Formula; Functional; Remark; Activation barrier from the adsorbed reactant [eV]
*SiF3 → *SiF2 + *F over W(110); optB88-vdW//rev-vdW-DF2; the same calculation in rev-vdW-DF2 missed its lab check; 0.62